crystal; symmetry; case; method; remark; result
metathesis reaction HfHI3 + BH3 → HfH2I2 + BH2I in the gas phase; -; -; CCSD(T)//ωB97X-D3(BJ); not checked against measurements; ΔrH(298 K) 130.0 kJ/mol
Re substituting for Mo in amorphous MoN; -; site average; RPBE on r²SCAN geometries; "not checked against measurements; a learned potential made the glass"; E_sub with μ_Re and μ_Mo set to the bulk elements 1.00 eV
surface-bound AlClI on aluminum-terminated NiAl(100); -; -; RPBE//rev-vdW-DF2; "the same calculation in rev-vdW-DF2 missed its lab check; some starts fell apart, so it may be short-lived"; energy of formation from Al(s), HCl(g), HI(g) and H2(g) -3.21 eV
(2×1)-reconstructed Ge(100) surface with each dimer atom capped by a single H; -; etch step (*Ge)2(*GeH)GeH + Br(g) → (*Ge)2(*GeH)Ge• + HBr(g) (Br• taking H), simulation box with 1.28 nm² in-plane area; HSE06-D3(BJ)//r²SCAN+rVV10; its k-points omit Γ, so the gap may be too wide; "calculated thin-slab energy gap before the reaction step, taking surface states into account 1.74 eV; E_HOMO (slab, before reaction, vs. vacuum) -5.11 eV; E_LUMO (slab, before reaction, vs. vacuum) -3.36 eV"
glassy Y2O3; -; one Ar atom, static geometry at the minimum-energy site of one simulation cell, centre 2.04 Å from the closest atom of the guest-free glass, closest contact Ar···O = 2.91 Å; r²SCAN+rVV10; "a learned potential made the glass; bonds of the glass change"; "Bader atomic charge Q(Ar) -0.05 e; maximum atomic displacement of the glass 1.22 Å; ΔE_strain of the amorphous host 0.26 eV; residual E_strain (gas removed) 0.19 eV"
NbN; P-6m2; Ir migration by the interstitial mechanism; RPBE on r²SCAN geometries; not checked against measurements; "Em in the (001) plane 1.79 eV; upper limit on the migration energy for diffusion in all three dimensions 2.67 eV; highest saddle-point energy along the Ir diffusion path relative to bulk Ir 12.46 eV"
4H-silicon carbide; P63mc, #186; defect pair of gallium incorporated on the silicon sublattice and scandium incorporated on the silicon sublattice (Ga_Si–Sc_Si), lowest-energy configuration for each charge state; HSEsol; not checked against measurements; "minimum eigenvalue of the elastic dipole tensor P(q = -1), electron chemical potential at the VBM (positive for a defect that expands the host) 15.4 eV; elastic dipole tensor, middle principal component, q = -1, EF at VBM, positive if the defect expands the lattice 20.8 eV; maximum principal elastic dipole, charge -1, EF − E_VBM = 0 (positive for expansion) 21.6 eV"
antipolar orthorhombic (Pbca) Hf0.5Zr0.5O2 with Sr on 6.25% of the cation sites and compensating vacancies on 3.12% of the O sites; -; clamped to the polar phase's (001) plane at 0% biaxial strain, in its own lowest orientation, one quasi-random Hf15Zr15Sr2O62 cell; HSE06 on r²SCAN+rVV10 geometries; not checked against measurements; calculated band gap (counting any defect levels) 5.46 eV
monoclinic HfO2; P21/c; Os on Hf's site, charge +2, spin 1, about C1 symmetry, nucleus: Os with 7 O at 1.88 to 2.09 Å, part of the defect and with the most spin; DD-PBE0 on HSE06 geometries; -; integrated spin magnetization in the atom's Voronoi volume 1.336 electrons
the aqueous cleavage of the Si-Ge bond of SiH2(GeH3)-GeH3 (a cluster model of SiGe) by F⁻; -; 4 further explicit waters, etchant at 1 mol/L, associative path; ωB97M-V/SMD//B3LYP-D4; this method missed its lab check; "ΔG(separated reactants → reactant complex) at 25 °C 26.0 kJ/mol; G(TS1) − G(separated reactants) for Si–F formation at 25 °C 52.4 kJ/mol; free-energy difference at 25 °C (first intermediate, an adduct, minus separated reactants) 44.2 kJ/mol; relative free energy of the bond-cleaved second intermediate bearing a new group on its center (25 °C, sum of isolated reactants set to zero) 60.7 kJ/mol; ΔG(INT3) vs. separated reactants (bond broken, new group on the center, 25 °C) 63.5 kJ/mol; Gibbs free energy of the fourth transition state (H transfer) relative to the separated reactants at 25 °C 78.1 kJ/mol"
wurtzite aluminum nitride; -; tungsten incorporated on the aluminum sublattice (W_Al), charge +1, spin 1, about C3v symmetry, nucleus: Al with 4 N at 1.89 to 1.91 Å, 3.26 Å from the atom with the most spin, mean of 3 alike; PBEsol on HSE06 geometries; the isotropic part lacks core polarization; "²⁷Al Fermi contact coupling A_iso 11.0 MHz; axial part b of the aluminum-27 hyperfine interaction (A∥ = A_iso + 2b) 1.08 MHz"
elementary step CH3CH2CH2* + * → CH3CHCH2* + H* on Ni2Al3(10-11) with Al termination; -; -; harmonic transition-state theory on optB88-vdW//rev-vdW-DF2; the same calculation in rev-vdW-DF2 missed its lab check on barriers; "log10 k_fwd (s⁻¹) at 200 °C 3.2; log10 k_fwd (s⁻¹) at 300 °C 4.9; log10 k_fwd (s⁻¹) at 400 °C 6.2; log10 of the reverse rate constant in s⁻¹ at 300 °C, per site at unit coverages 2.1"
amorphous Ga-Zn mixed oxide with a molar Ga-to-Zn ratio of 5:1; -; "Ga atom (neighbours O at 1.82, 1.82, 1.82 and 1.91 Å; nearest metal Ga at 3.02 Å), melt-quench model no. 4, without defects"; r²SCAN ΔSCF; "not checked against measurements; a learned potential made the glass"; Ga 2p chemical shift in binding energy, referenced to the average of all Ga sites in the defect-free film 0.10 eV
initially bare Mo(110), then modified (added N: 10.7 per nm²); -; recoil ejection of N from the surface, kick along the outward normal to the N atom, which has 3 N-Mo bonds to the surface and lies 0.33 Å below the highest atom, 0.84 nm² cell at 0 K, one trajectory after a recoil of 10.2 eV; r²SCAN molecular dynamics; -; "kinetic energy of N along the surface normal at t = 47.65 fs 1.15 eV; kinetic energy of N along the surface normal at t = 61.56 fs 0.75 eV"
Cu substituting for Si at the tetragonal MoSi2(110)/Ti-terminated TiN(111) coincidence interface; -; 0.71 nm² of interface per solute atom, surface cell ratio 4:9, relative rotation 0.1°, residual TiN strain 0.9% / 0.6%; r²SCAN; "not checked against measurements; an idealized interface, with no sites tried inside the TiN; the conductor would break within itself first"; bulk-to-surface segregation energy (substitutional in MoSi2 to the TiN fracture face, negative when the surface is preferred) 0.03 eV
CuAu-I ordered InGaAs2; P-4m2; Au on Ga's site, net spin 0 μB at charge 0 and 1 μB at charge -1; DD-r²SCAN; the spin is unsure; "configuration coordinate displacement ΔQ for the 0/-1 transition 1.97 amu^½ Å; maximum atomic displacement between charge states 0 and -1 0.06 Å"
amorphous In-Zn oxide (In:Zn = 5:1); -; "In atom (neighbours O at 2.00, 2.05, 2.09 and 2.13 Å; nearest metal Zn at 3.16 Å; 3.96 Å from the defect) at interstitial H (charge +1; as a hydroxyl; nearest metals In at 2.6 Å, In at 2.7 Å, In at 2.8 Å, In at 2.9 Å and In at 3.1 Å)"; HSE06 on r²SCAN geometries; "such values missed their lab check, which had only other elements; a learned potential made the glass"; "¹¹⁵In NMR quadrupolar coupling parameter C_Q -273 MHz; η (EFG) 0.39"
saddle point for P migration into the Ru(10-10) surface; -; 1.4 P atoms/nm², between the most stable surface site and the most stable site 2.15–4.3 Å below the surface; rev-vdW-DF2; the saddle leads to a state with a displaced host atom; "P vibrational frequency (lower of two transverse modes, frozen lattice) 390 1/cm; P vib. freq. (fixed host, higher of 2 modes ⊥ to path) 438 1/cm"
aq. H2O2 oxidation of In(OH)2(H2O)-PH2 (In-P bond, InP cluster model); -; stepwise oxidative pathway, 1 M etchant, 4 added explicit waters; PBE0-D3(BJ)/SMD//B3LYP-D4; "this method missed its lab check; includes the metal's uptake of water; the metal may hold too few waters"; "ΔG(separated reactants → reactant complex) at 25 °C -18.4 kJ/mol; ΔG_TS1 relative to infinitely separated reactants (P-O made, O-O broken, 2 H transferred), 25 °C 78.5 kJ/mol; Gibbs free energy of Int-1 referenced to reactants at infinite separation, bond whole, oxidant cleaved, no new group besides water on the metal, T = 25 °C -337.0 kJ/mol; Gibbs free energy of TS2 (2 H transfers) relative to the separated reactants at 25 °C -301.9 kJ/mol; ΔG_rel of the 2nd intermediate vs. free reactants (intact bond, cleaved oxidant, only water or nothing newly bound to the metal), 25 °C -305.8 kJ/mol; ΔG(separated reactants → In-P cleavage TS3) at 25 °C -286.4 kJ/mol"
amorphous InGaZnO_x (In/Ga/Zn molar ratio 1/1/4); -; "O atom (bonded to 1 In, 1 Ga and 2 Zn; 2.84 Å from the defect) at interstitial H (charge +1; as a hydroxyl; nearest metals Zn at 2.4 Å, Zn at 2.4 Å, Zn at 2.4 Å, Zn at 2.6 Å and In at 2.7 Å)"; r²SCAN; "such values missed their lab check; a learned potential made the glass; includes a lasting rearrangement of the glass"; "¹⁷O quadrupole coupling C_Q (eQV_zz/h) 1.97 MHz; η (EFG) 0.52"
interstitial-type In defect near the boundary of non-crystalline HfO2 on non-crystalline In3GaZn2O8; -; 0.5 Å past interface 1 into the amorphous HfO2, for q = +3 bound to 5 O, for q = +1 bound to 5 O + 1 Zn; HSE06; "one site in one model; one charge is only metastable; includes a wider rearrangement of the stack; the defect moves or rebonds away from this site; not converged with the cell's size; this method missed its lab check; includes rebonding"; configuration coordinate displacement ΔQ for the +3/+1 transition 36.7 amu^½ Å
amorphous Ga-Zn oxide (Ga:Zn = 1:5); -; "H atom (neighbours Zn at 1.61 Å (which has 3 O), Ga at 1.84 Å (4 O); nearest O at 2.44 and 2.51 Å) at an O vacancy holding one H (charge -1; as H on metal; the missing O was bonded to 1 Ga and 3 Zn; nearest metals Ga at 1.6 Å, Zn at 1.8 Å, Zn at 2.1 Å, Zn at 2.7 Å and Ga at 3.2 Å)"; HSE06 on r²SCAN geometries; "such values missed their lab check, which had only other elements; a learned potential made the glass; metals trap two of the electrons, and in HSE06 such forms are almost never as stable as charge +1"; "²H QCC (C_Q) 0.048 MHz; η (EFG) 0.82"
amorphous In-Zn mixed oxide with a molar In-to-Zn ratio of 1:3; -; "O atom (bonded to 4 Zn; 3.24 Å from the defect) at an O vacancy with one H 2.4 Å away (charge -1; as H on metal; the missing O was bonded to 1 In and 3 Zn; the metals nearest to the vacant site are In at 1.7 Å, Zn at 1.8 Å, Zn at 2.0 Å, Zn at 2.3 Å and In at 3.3 Å)"; r²SCAN; "not checked against measurements; a learned potential made the glass; it may ionize in a larger cell; metals trap two of the electrons, and in HSE06 such forms are almost never as stable as charge +1; without the cell's charged background, about 0.2 eV higher per unit of positive charge; with the core hole its sign may differ"; "initial-state contribution to the O 1s binding energy shift from the average over O atoms in the defect-free film 0.08 eV; O 1s binding energy shift without final-state effects, relative to the same atom in the absence of the defect 0.09 eV"
(110) BaTiO3/BaZrO3 perovskite SL; -; 2 and 2 cation planes in turn, stress-free, space group Pma2, pseudocubic axes a ≤ b; r²SCAN+rVV10; not checked against measurements; "mean Ti polar displacement along the a axis 0.000 Å; polar displacement parallel to b averaged over titanium sites 0.000 Å; site-averaged Ti polar displacement δc 0.192 Å"